Simulation summary

* MnFePt2Ni8 (C2/m): PET-OMat-S (machine-learned potential) enthalpy of formation -0.12 eV atom⁻¹
* cubic barium fluoride (No. 225), (110) biaxial strain, ε∥ = +1.6%, ε⊥ = 0: evGW@r2SCAN calculated band gap Eg 10.87 eV [measured: unstrained BaF2 (Fm-3m): band gap 10.5 eV]
* zinc blende boron nitride, under +1.5% shear between [110] and [001]: GFN1-xTB (tight binding) E_strain 1.787 meV/atom, shear stress component 6.504 GPa
* Zn2Mg2BeTe5 (No. 160): r2SCAN+SOC calculated band gap Eg 1.90 eV